Simulation summary

When TiAuAl (Cmcm) is calculated with HSE06 hybrid DFT, the density of electronic states g(E) within roughly 0.4 eV on either side of the Fermi level is 0.539 states/eV per atom.